First-principles data

CdPbSe2 [P4/mmm] / GGA-PBEsol / average DOS within approximately ±0.4 eV of the Fermi level 0.169 states/eV per atom
orthorhombic La-Ag-Au-Sn compound La3Ag2Au2Sn4 [Imm2, orthorhombic] / PET-MAD-S 1.6 (machine-learned potential) / volume 25.2 Å³/atom
rhombohedral copper aluminum titanium oxide CuAlTi2O6 [R3, rhombohedral], neutral O vacancy (V(O)) (site 1 of 2), 40-atom cell, from the pure elements / GGA-PBEsol / E_f 5.04 eV
rhombohedral yttrium nickel bismuth antimonide Y2Ni2BiSb [R3m, rhombohedral], (11-20)-oriented surface, 6.8 Å film / GGA-PBE / theoretical bandgap energy 0.00 eV